Task: estimate the r²SCAN+rVV10//rev-vdW-DF2 result for the reaction cyclo[C(CHCH)CHCHCHCH]* + O* → cyclo[C(CCH)CHCHCHCH]* + OH* on Mo(110) (remark: not checked against measurements).
Answer: reaction energy at infinite separation of the adsorbed species 0.71 eV

Q: What does r²SCAN+rVV10//rev-vdW-DF2 give for CH3C(C)CH* + O* → CH2C(C)CH* + OH* on Ru(10-15) (remark: not checked against measurements)?
A: The reaction energy at infinite separation of the adsorbed species is 0.63 eV.